DFT results

* HfAl, (110)-oriented film, thickness of about 12 Å, with substitution of the outermost Hf by Ti: DFT (PBEsol) workfunction 3.55 eV
* (110) Pt5Cu surface (space group C2/m, No. 12), d_slab = 10.7 Å: HSE12s workfunction 5.12 eV